First-principles data

## MgCdGe2P4 in I-4
DFT-r2SCAN results
minimum Ge–P interatomic distance: 2.33 Å
minimum Mg–P interatomic distance: 2.53 Å
minimum Cd–P interatomic distance: 2.57 Å

## Y3Ir2Ga7 in Cmmm
DFT-r2SCAN results
minimum Ir–Ga interatomic distance: 2.45 Å
minimum Y–Ga interatomic distance: 2.97 Å

## Ba3Zr2Se7 in I4/mmm
r2SCAN+rVV10 results
minimum Zr–Se interatomic distance: 2.61 Å
minimum Ba–Se interatomic distance: 3.20 Å

## NaCe2Se4 in I-42d
DFT-r2SCAN results
minimum Ce–Se interatomic distance: 2.93 Å
minimum Na–Se interatomic distance: 2.97 Å